Calculated properties

non-crystalline In-Zn oxide of metal composition In:Zn = 1:2, free of defects / LAK ΔSCF on r2SCAN geometries (remark: such values missed their lab check; a learned potential made the glass) / change in mean BE difference (O 1s minus Zn 2p) relative to crystalline ZnO, upper extreme of 7 quenched samples: -0.44 eV / 1σ spread of the change in the mean binding energy difference (O 1s − Zn 2p) across 7 quenched samples: 0.06 eV
Au_Si + H near the SiO₂/Si(001) interface, 3.6 Å deep in Si, measured from interface 1 / r2SCAN meta-GGA (remark: one site in one model; not checked against measurements) / Eb(H) at constant q = +1 (vs. free H atom, Eb > 0 means bound): 2.35 eV / Eb(H) at constant q = 0 (vs. free H atom, Eb > 0 means bound): 2.49 eV / Eb(H) at constant q = -1 (vs. free H atom, Eb > 0 means bound): 2.15 eV / Eb(H) at constant q = -2 (vs. free H atom, Eb > 0 means bound): 2.21 eV / E_bind (isolated H atom reference, EF = E_VBM(Si), > 0 if bound): 2.49 eV / energy required to remove H as a free atom with EF at the center of the Si bandgap: 2.41 eV
AlTi₂N in P6₃/mmc, Ir diffusion by exchange with a vacancy, replacing aluminum, with an aluminum-site vacancy as its partner / r2SCAN meta-GGA (remark: not checked against measurements) / impurity–vacancy binding energy (positive if attractive): 0.10 eV
perovskite cell of 8 CaTiO₃ units with co-substitution of 4 Ca by Nd and 4 Ti by Al, space group P1, single quasi-random configuration, relaxed stress-free cell, referred to pseudocubic axes a ≤ b ≤ c / DFT-LDA (remark: the same calculation in PBEsol on the r2SCAN+rVV10 structure missed its lab check) / high-frequency dielectric constant along a: 5.16 / high-frequency relative permittivity ε∞ in the b direction: 5.18 / cc component of the high-frequency dielectric tensor ε∞: 5.25
protolysis reaction MoF₅(g) + (CH₃)₂NNH₂(g) → Mo(CH₃N(CH₃)NH)F₄(g) + HF(g) / PW6B95-D3(BJ)//ωB97X-D3(BJ) (remark: the same calculation in ωB97M-V missed its lab check on activation energies; the saddle lies below the separated products) / enthalpic barrier at 298 K from infinitely separated reactants along the doublet reaction path: -71.4 kJ/mol
Ga vacancy near the interface of SiO₂ on the polar faces of Al₀.₂₅Ga₀.₇₅N, 5.8 Å into the Al0.25Ga0.75N from interface 1, the metal face, (0001), of Al0.25Ga0.75N against SiO2, at a site bonded to 4 N, Fermi level at the VBM of Al0.25Ga0.75N, against α-Ga / HSE06 hybrid DFT (remark: one site in one model; not converged with the cell's size; an unsure charge correction; a hybrid's energy for a metal is a doubtful reference; not checked against measurements) / defect formation energy E_f for q = -2: 11.22 eV / defect formation energy E_f for q = -3: 13.50 eV
(2×1)-reconstructed Si(100) surface with each dimer atom capped by one Br, C atom (in CH3AlCl; bonded to 3 H and Al) of reacted AlMe2Cl (split into CH3AlBrCl (with Br from the slab, with no bond to the surface) and CH3 (on Si)), surface coverage 0.85 nm⁻² / HSE06 ΔSCF on r2SCAN+rVV10 geometries (remark: not checked against measurements; other products may be lower) / C 1s core-electron binding energy shift (ΔCEBE) relative to C attached to 3 H and Al in an isolated (CH3)2AlCl molecule: -1.52 eV
HfO₂ (polar orthorhombic, No. 29) doped with Ca and Mo on 3.12% and 3.12% of the cation sites respectively, cell and ions relaxed to zero stress, single Hf₃₀CaMoO₆₄ SQS cell, single-domain state, 1 along the long axis, 3 along P measured from the fluorite phase / DFT-LDA (remark: not checked against measurements) / elastic modulus C44: 92 GPa / elastic modulus C55: 96 GPa / elastic modulus C66: 137 GPa
4H-SiC in P63mc, P on Si's site next to Sc on Si's site, 4H polytype, charge +1, spin 1/2, on the quasi-cubic site of Si and the quasi-cubic site of Si, about C1 symmetry, nucleus: Si with 4 C at 1.86 to 1.88 Å, 1.86 Å from the atom with the most spin / r2SCAN on HSE06 geometries / net spin within the atom's Voronoi cell: -0.002 electrons
reaction Cu(hfac)(vtms)* → Cu(CF3C(O)CC(CF3)O)(vtms)* + H* on Al-terminated θ-CuAl2(001) precovered with 21.9 Cu per nm², 1.83 nm² cell, hfac: hexafluoroacetylacetonate, vtms: vinyltrimethylsilane, SiC5H12 / rev-vdW-DF2 (remark: this method missed its lab check on clean surfaces' barriers; the surface itself rearranges; counts from the reactant's rearranged layer; the top may be too high, as its layer is in a higher form than the reactant's; the layer is metastable; the clean surface was searched harder than the layer; it binds differently on the clean surface) / change in transition-state energy from the clean surface, with both energies relative to the gas: 1.28 eV
non-crystalline Ga-Zn oxide of metal composition Ga:Zn = 1:1, Ga atom (neighbours O at 1.80, 1.80, 1.87 and 1.88 Å; nearest metal Zn at 2.73 Å; 3.31 Å from the defect) at interstitial H (charge +1; as a hydroxyl; nearest metals Zn at 2.4 Å, Zn at 2.4 Å, Zn at 2.6 Å, Ga at 2.7 Å and Zn at 2.7 Å) / LAK on r2SCAN geometries (remark: such values missed their lab check; a learned potential made the glass; includes a lasting rearrangement of the glass) / ⁷¹Ga quadrupolar coupling constant C_Q: -20.4 MHz / EFG asymmetry parameter η: 0.22
pristine Ru(0001), Si atom (bonded to 2 H and 2 N) of intact adsorbed SiH2(NEt2)2, surface coverage 0.63 nm⁻² / r2SCAN on r2SCAN+rVV10 geometries (remark: at best metastable, as a reacted form is lower; a charge-transfer final state, so the main line may lie higher) / final-state Bader charge of Si, including the core-hole charge: 2.42 e / extra electrons in the adsorbate's Bader volumes with the core hole relative to the ground state (overestimate of charge transfer): 0.44